{"formula": "an O vacancy near the interface of SiO2 on 4H-SiC(1-100)", "case": "5.5 Å into the amorphous SiO2 from interface 1, at a site bonded to 2 Si", "xc": "HSE06", "remark": "one site in one model; a metastable level; this method missed its lab check", "vertical level above valence band of 4H-SiC (charge +2 to +1) [eV]": 2.86, "relaxation energy after the vertical transition (charge +2 to +1) [eV]": 2.02, "mass-weighted displacement ΔQ between the charge states (+2/+1) [amu^½ Å]": 3.3}
{"formula": "substitutional Si on the C site near the Al2O3/4H-SiC(0001) interface", "case": "in 4H-SiC, 3.2 Å from interface 2 on the C face (000-1) facing Al2O3, bonded to 4 Si", "xc": "HSE06", "remark": "one site in one model; a metastable level; this method missed its lab check; includes rebonding", "vertical level above valence band of 4H-SiC (charge -1 to -2) [eV]": 3.27, "relaxation energy after the vertical transition (charge -1 to -2) [eV]": 1.42, "vertical level above valence band of 4H-SiC (charge -2 to -1) [eV]": 1.04, "relaxation energy after the vertical transition (charge -2 to -1) [eV]": 0.81, "mass-weighted displacement ΔQ between the charge states (-1/-2) [amu^½ Å]": 7.2}